DFT results

r2SCAN+rVV10 predicts that a Cl atom (bonded to Sn, and to Ti of the surface; one of 4 alike) of intact adsorbed SnCl4 on bare TiN (100) substrate (surface coverage 0.86 nm⁻²) has an internuclear distance of the chlorine-tin bond of 2.64 Å, a d(Cl–Ti_surf) of 2.51 Å and a vertical distance above the highest heavy atom of the adsorbate-free surface of 2.5 Å.